First-principles data

formula & symmetry & functional & result \\
\hline
rhombohedral AuMg₃Zn₈ & R3m & DFT-r2SCAN & Au 5d partial density of states at the Fermi level per eV per Au atom 0.067; Zn 3d partial density of states at the Fermi level per eV per Zn atom 0.007 \\
orthorhombic AlCuHf & Imm2 & DFT-r2SCAN & Hf 5d partial density of states at the Fermi level per eV per Hf atom 0.97; Cu 3d partial density of states at the Fermi level per eV per Cu atom 0.12; Al 3p partial density of states at the Fermi level per eV per Al atom 0.22 \\
hexagonal PtS₃Y₈ & P6₃mc & r2SCAN+rVV10 & Y 4d partial density of states at the Fermi level per eV per Y atom 0.74; Pt 5d partial density of states at the Fermi level per eV per Pt atom 0.15; S 3p partial density of states at the Fermi level per eV per S atom 0.051 \\
trigonal Ca₂Y & P3̄m1 & DFT-r2SCAN & Ca 3d partial density of states at the Fermi level per eV per Ca atom 0.72; Y 4d partial density of states at the Fermi level per eV per Y atom 1.48 \\
VFeRh2 & P4/mmm & DFT-r2SCAN & V 3d partial density of states at the Fermi level per eV per V atom 0.99; Fe 3d partial density of states at the Fermi level per eV per Fe atom 0.62; Rh 4d partial density of states at the Fermi level per eV per Rh atom 0.46 \\
monoclinic AlPt₂Si & P2₁/m & DFT-r2SCAN & Pt 5d partial density of states at the Fermi level per eV per Pt atom 0.18; Al 3p partial density of states at the Fermi level per eV per Al atom 0.27; Si 3p partial density of states at the Fermi level per eV per Si atom 0.37 \\
trigonal As₄Hf₃Zr & P3m1 & DFT-r2SCAN & Hf 5d partial density of states at the Fermi level per eV per Hf atom 0.50; Zr 4d partial density of states at the Fermi level per eV per Zr atom 0.62; As 4s partial density of states at the Fermi level per eV per As atom 0.004; As 4p partial density of states at the Fermi level per eV per As atom 0.045 \\
hexagonal NbRhZn & P6̄2m & DFT-r2SCAN & Nb 4d partial density of states at the Fermi level per eV per Nb atom 1.34; Rh 4d partial density of states at the Fermi level per eV per Rh atom 0.49; Zn 3d partial density of states at the Fermi level per eV per Zn atom 0.021 \\
BaPd5Ge3 & Cmcm & DFT-r2SCAN & Ba 5d partial density of states at the Fermi level per eV per Ba atom 0.37; Pd 4d partial density of states at the Fermi level per eV per Pd atom 0.25; Ge 4s partial density of states at the Fermi level per eV per Ge atom 0.060; Ge 4p partial density of states at the Fermi level per eV per Ge atom 0.48 \\
HfNbSnC & P63mc & DFT-r2SCAN & Hf 5d partial density of states at the Fermi level per eV per Hf atom 0.55; Nb 4d partial density of states at the Fermi level per eV per Nb atom 1.30; Sn 5s partial density of states at the Fermi level per eV per Sn atom 0.042; Sn 5p partial density of states at the Fermi level per eV per Sn atom 0.23; C 2p partial density of states at the Fermi level per eV per C atom 0.083 \\
orthorhombic AcPtSn₂ & Cmcm & DFT-r2SCAN & Ac 6d partial density of states at the Fermi level per eV per Ac atom 0.46; Ac 5f partial density of states at the Fermi level per eV per Ac atom 0.088; Pt 5d partial density of states at the Fermi level per eV per Pt atom 0.24; Sn 5s partial density of states at the Fermi level per eV per Sn atom 0.058; Sn 5p partial density of states at the Fermi level per eV per Sn atom 0.26 \\
monoclinic Au₃Mg₂Pd₄ & C2/m & DFT-r2SCAN & Pd 4d partial density of states at the Fermi level per eV per Pd atom 0.21; Au 5d partial density of states at the Fermi level per eV per Au atom 0.074 \\